Simulation summary

Crystal & System & Functional & Remark & Result \\
\hline
MgZnO2 (Pmc21) with Ge on 6.25% of the Mg sites (1.3×10²¹ cm⁻³) & ordered alloy, periodic array of neutral dopants, at the undoped r2SCAN lattice, no spin-orbit coupling & HSE06 on r²SCAN geometries & not checked against measurements & doped-to-undoped conduction band velocity ratio at the filling level for one electron per dopant, corrected for supercell band folding 0.87; spectral weight of the unfolded conduction band at the hypothetical E$_F$ for n = N$_{dopant}$ 80 %; site-projected CB weight on Ge (at the filling level for 1 electron/dopant) 4.3 %; fraction of the conduction band on the replaced host atom prior to doping, at the filling level for one electron per dopant 0.6 % \\
Si:O (Fd-3m, 3.12 at.% substitutional, N_O = 1.5×10²¹ cm⁻³) & host at its undoped r2SCAN lattice constants, regularly spaced neutral dopants with local mm2 symmetry, without spin-orbit effects & HSE06 on r²SCAN geometries & not checked against measurements; the host is distorted throughout the cell & doped-to-undoped conduction band velocity ratio at the filling level for one electron per dopant, corrected for supercell band folding 0.89; spectral weight of the unfolded conduction band at the hypothetical E$_F$ for n = N$_{dopant}$ 66 %; site-projected CB weight on O (at the filling level for 1 electron/dopant) 2.7 %; fraction of the conduction band on the replaced host atom prior to doping, at the filling level for one electron per dopant 3.1 % \\
2H-stacked MoTe$_2$ (P63/mmc) in which vanadium substitutes for 2% of the molybdenum atoms (impurity density 2.6×10²⁰ cm⁻³) & non-SOC calculation, bulk layered phase, ordered array of charge-neutral dopants, undoped lattice constants from r2SCAN+rVV10 & LAK on r²SCAN+rVV10 geometries & not checked against measurements; the mass is rough, as the band is strongly mixed & Fermi velocity relative to that of the undoped band, corrected for supercell zone folding 0.87 \\
Ga-site-doped GaP (F-43m) with 3.9×10²⁰ Si atoms per cm³ (1.56% of that sublattice) & neutral dopants in a periodic supercell, undoped r2SCAN lattice parameters, without SOC & TASK on r²SCAN geometries & not checked against measurements & Fermi velocity relative to that of the undoped band, corrected for supercell zone folding 0.93; Fermi-surface spectral weight of the unfolded band 81 %; projection of the band onto Si atoms at the Fermi surface 4.2 %; Fermi-surface band character from the original atom on the dopant site, before substitution 0.9 % \\
Si$_3$Ge (P-4m2) at a substitutional Pb doping level of 1.5×10²¹/cm³ (12.5% of Ge positions) & ordered alloy supercell, periodic charge-neutral doping, pristine r2SCAN lattice constants, SOC not included & HSE06 on r²SCAN geometries & not checked against measurements & doped-to-undoped conduction band velocity ratio at the filling level for one electron per dopant, corrected for supercell band folding 1.02; spectral weight of the unfolded conduction band at the hypothetical E$_F$ for n = N$_{dopant}$ 97 %; site-projected CB weight on Pb (at the filling level for 1 electron/dopant) 5.8 %; fraction of the conduction band on the replaced host atom prior to doping, at the filling level for one electron per dopant 4.4 % \\
cubic SrTiO3 (Pm-3m) with La on 12.5% of the Sr sites (2.1×10²¹ cm⁻³) & periodic array of neutral dopants, at the undoped r2SCAN lattice, no spin-orbit coupling & TASK on r²SCAN geometries & not checked against measurements; forms that distort the whole host were lower & Fermi velocity relative to that of the undoped band, corrected for supercell zone folding 0.96; Fermi-surface spectral weight of the unfolded band 99 %; projection of the band onto La atoms at the Fermi surface 0.9 %; Fermi-surface band character from the original atom on the dopant site, before substitution 0.1 % \\
monoclinic β polymorph of Ga$_2$O$_3$ (C2/m) with Ga-site Lu doping (site fraction 4.17%, dopant density 1.6×10²¹/cm³) & periodically repeated neutral dopants, site with 6 O neighbors and point symmetry m, r2SCAN lattice constants of the pristine host, no SOC & DFT-r2SCAN & not checked against measurements & doped-to-undoped conduction band velocity ratio at the filling level for one electron per dopant, corrected for supercell band folding 1; spectral weight of the unfolded conduction band at the hypothetical E$_F$ for n = N$_{dopant}$ 96 %; site-projected CB weight on Lu (at the filling level for 1 electron/dopant) 0.8 %; fraction of the conduction band on the replaced host atom prior to doping, at the filling level for one electron per dopant 2.0 % \\
BAs (F-43m) with 6.25% of the B atoms replaced by Sn (2.3×10²¹ cm⁻³) & neutral dopants in a periodic supercell, undoped r2SCAN lattice parameters, without SOC & DFT-r2SCAN & not checked against measurements & Fermi velocity relative to that of the undoped band, corrected for supercell zone folding 0.98; Fermi-surface spectral weight of the unfolded band 85 %; projection of the band onto Sn atoms at the Fermi surface 9.6 %; Fermi-surface band character from the original atom on the dopant site, before substitution 2.8 % \\
bulk ZnO (P63mc) in which lead occupies 6.25% of the zinc positions (impurity density 2.6×10²¹ cm⁻³) & neutral dopants arranged periodically, fixed undoped r2SCAN cell, without spin-orbit interaction & TASK on r²SCAN geometries & not checked against measurements & doped-to-undoped conduction band velocity ratio at the filling level for one electron per dopant, corrected for supercell band folding 0.85; spectral weight of the unfolded conduction band at the hypothetical E$_F$ for n = N$_{dopant}$ 61 %; site-projected CB weight on Pb (at the filling level for 1 electron/dopant) 11 %; fraction of the conduction band on the replaced host atom prior to doping, at the filling level for one electron per dopant 2.7 % \\